First-principles data

Calculations on BaSr3Ge2As4 (space group P21) with DFT (r2SCAN) yield a mean nearest-neighbour (NN) distance of barium for a coordination number of 7 of 3.369 Å and a mean nearest-neighbour (NN) distance of strontium for a coordination number of 7 of 3.293 Å.
With DFT (r2SCAN), we obtain for monoclinic BaCuO₃Sr (space group No. 15) a mean nearest-neighbour (NN) distance of barium for a coordination number of 7 of 2.694 Å and a mean nearest-neighbour (NN) distance of strontium for a coordination number of 7 of 2.669 Å.